DFT results

Q: What does r2SCAN on HSE06 geometries give for a Li substitutional (Li_{C}) in diamond (carbon) (charge 0, spin 3/2, about C3v symmetry, nucleus: C with 3 C at 1.48 Å and 1 Li at 1.74 Å, with the most spin) (remark: in a test radical the isotropic part was over 25% off the all-electron value)?
A: The carbon-13 contact hyperfine coupling is 41.1 MHz and the anisotropic ¹³C HFC A_aniso (A∥ = A_iso + 2A_aniso) is 22.8 MHz.

Task: estimate the HSE06 result for a pair made of a B substitutional on Si and a Sc substitutional on Si (B_{Si}–Sc_{Si}) in 4H-carborundum (4H polytype, charge -1, spin 1/2, on the hexagonal site of Si and the quasi-cubic site of Si, about Cs symmetry, nucleus: C with 1 B at 1.82 Å, 3 Si at 1.92 to 1.93 Å and 1 Sc at 2.81 Å, 2.97 Å from the atom with the most spin).
Answer: carbon-13 contact hyperfine coupling 25.0 MHz, anisotropic ¹³C HFC A_aniso (A∥ = A_iso + 2A_aniso) 5.04 MHz, Voronoi atomic spin population ρ 0.049 electrons, s contribution to the site's PAW-sphere spin magnetisation 0.004 electrons and l = 1 component of the spin population in the atom's PAW sphere 0.028 electrons

Task: estimate the DD-PBE0 on HSE06 geometries result for C on O's site in beta-Ga2O3 in C2/m (charge -1, spin 1/2, on the O site with 3 Ga at a mean 1.87 Å, about Cs symmetry, nucleus: C with 3 Ga at 1.87 to 1.90 Å, part of the defect and with the most spin).
Answer: carbon-13 contact hyperfine coupling 82.5 MHz, anisotropic ¹³C HFC A_aniso (A∥ = A_iso + 2A_aniso) 69.5 MHz and Voronoi atomic spin population ρ 0.810 electrons

Task: estimate the PBEsol on HSE06 geometries result for C on N's site next to C on N's site in BN in F-43m (charge +1, spin 1/2, about C2v symmetry, nucleus: C with 3 B at 1.57 to 1.59 Å, part of the defect and with the most spin, mean of 2 alike).
Answer: carbon-13 contact hyperfine coupling 6.57 MHz, anisotropic ¹³C HFC A_aniso (A∥ = A_iso + 2A_aniso) 12.4 MHz and Voronoi atomic spin population ρ 0.102 electrons

Task: estimate the PBEsol on HSE06 geometries result for a pair made of a C substitutional on O and a Si substitutional on Zr (C_{O}–Si_{Zr}) in m-zirconium(IV) oxide (charge +3, spin 1/2, on the O site with 3 Zr at a mean 2.09 Å, about C1 symmetry, nucleus: C with 2 O at 1.33 to 1.37 Å, 1 Si at 1.85 Å and 1 Zr at 2.73 Å, part of the defect and with the most spin).
Answer: carbon-13 contact hyperfine coupling 74.9 MHz, anisotropic ¹³C HFC A_aniso (A∥ = A_iso + 2A_aniso) 45.3 MHz and Voronoi atomic spin population ρ 0.478 electrons

Task: estimate the r2SCAN on HSE06 geometries result for a pair made of a C substitutional on Al and a Zr substitutional on Al (C_{Al}–Zr_{Al}) in sapphire (aluminum(III) oxide) (charge -1, spin 1/2, about C1 symmetry, nucleus: C with 1 O at 1.28 Å and 1 Zr at 2.24 Å, part of the defect and with the most spin) (remark: this charge is never the stable one; in a test radical the isotropic part was over 25% off the all-electron value).
Answer: carbon-13 contact hyperfine coupling 246 MHz and anisotropic ¹³C HFC A_aniso (A∥ = A_iso + 2A_aniso) 81.6 MHz

Task: estimate the DD-PBE0 on HSE06 geometries result for a pair made of a C substitutional on P and a C substitutional on P (C_{P}–C_{P}) in indium monophosphide (charge +1, spin 1/2, about Cs symmetry, nucleus: C with 1 C at 1.26 Å and 3 In at 2.34 to 2.57 Å, part of the defect, 5.12 Å from the atom with the most spin) (remark: this charge is never the stable one).
Answer: carbon-13 contact hyperfine coupling -0.73 MHz, anisotropic ¹³C HFC A_aniso (A∥ = A_iso + 2A_aniso) 0.02 MHz and Voronoi atomic spin population ρ -0.001 electrons

Task: estimate the DD-PBE0 on HSE06 geometries result for a pair made of a C substitutional on N and a C substitutional on N (C_{N}–C_{N}) in sinoite (disilicon dinitride oxide) (charge -1, spin 1/2, about C1 symmetry, nucleus: C with 3 Si at 1.78 to 1.80 Å, part of the defect and with the most spin).
Answer: carbon-13 contact hyperfine coupling 48.7 MHz, anisotropic ¹³C HFC A_aniso (A∥ = A_iso + 2A_aniso) 59.1 MHz and Voronoi atomic spin population ρ 0.684 electrons